TiSe2S in P21/m by DFT (r2SCAN) (remark: doubtful: it includes the strain energy of another functional's geometry) => mixing enthalpy with respect to P21/m TiS$_{3}$ and P21/m TiSe$_{3}$ 7.931 meV/atom
Ti2SeS5 in Pm by DFT-LDA (remark: doubtful: it includes the strain energy of another functional's geometry) => mixing enthalpy with respect to P21/m TiS$_{3}$ and P21/m TiSe$_{3}$ 3.938 meV/atom